First-principles data

[r2SCAN+rVV10] ZnCdSe₂ in P3m1, No. 156, (101̄0) slab, CdSe-terminated, with ZnSe beneath, from the bulk band edges: valence band maximum below the vacuum level = 5.7 eV
[r2SCAN] Al₂PdRu in P4/mmm, No. 123, (1 0 0) slab, terminated by a half-occupied layer of Al, with RuPd beneath: work function = 4.2 eV